First-principles data

TiCuSb in I4/mmm, No. 139, (100) surface, 11.6 Å thick layer by HSE06 => calculated electronic band gap 0.00 eV
VMoN2 in P-6m2, (11-20) surface, 5.6 Å film by HSE12s (remark: doubtful: it includes the strain energy of another functional's geometry) => surface energy per unit area 2.84 J/m^2
B4CO4, (110) surface slab, roughly 12 angstroms thick, using the ordered phase's crystallographic axes, outermost oxygen atoms replaced by sulfur by HISS => calculated direct band gap 4.234 eV
Ti2Pt2S3Se5 in Pm, No. 6, neutral Pt vacancy (site 2 of 2), 24 atoms/cell by r2SCAN+D3(BJ) => average outward relaxation of the first-neighbor shell around the defect -0.151 Å, largest displacement of a host atom 0.622 Å
La4RhPd in P4/mcc, No. 124 by PBEsol => elastic stiffness constant C33 43.87 GPa, elastic stiffness constant C44 6.46 GPa, VRH Poisson's ratio 0.438, polycrystalline longitudinal sound velocity 2.717 km/s, transverse elastic wave velocity in the polycrystal 0.900 km/s, Debye characteristic temperature from elastic data 101.8 K
Hf2N2Se in P63/mmc, No. 194, (11-20) surface, 5.4 Å thick layer by HSE06 => average nearest-neighbour interatomic distance 2.176 Å, film thickness measured between the outermost atomic centers 6.302 Å, minimum atomic pair distance r_min 2.035 Å
cobalt in P6/mmm, No. 191 by PBEsol+SOC => density of electronic states g(E) within roughly 0.2 eV on either side of the Fermi level 0.740 states/eV per atom, highest spin magnetic moment among all atomic sites 1.639 μB, maximum absolute site-resolved orbital moment m_orb 0.057 μB [experiment: Co (phase not stated): ordered moment = 1.71 μB (for Co, net of 3d and 4s parts, neutron diffraction)]
WPt4 in I4/m, No. 87, (110) surface, 8.8 Å thick layer by HSE06 => electron work function 4.98 eV
scheelite-type hafnium germanate, Hf-site Ti, 1-in-4 replacement by evGW0@PBEsol => calculated largest energy gap near the Fermi level 5.304 eV, calculated energy gap between occupied and unoccupied states 5.304 eV
Sr2RuZnO6 in C2/m, No. 12, Sr-site K, 1-in-8 replacement by SevenNet-l3i5 (machine-learned potential) => energy of substitution 3.81 eV
V11W2 in R-3m, No. 166, neutral vanadium vacancy (6-fold site), 52 atoms/cell by HSE06 => density of electronic states g(E) within roughly 0.4 eV on either side of the Fermi level 0.590 states/eV per atom
Ca4AlSn3 in I4/mcm, (101) surface, 13.3 Å film by HSE06 => calculated electronic band gap 0.00 eV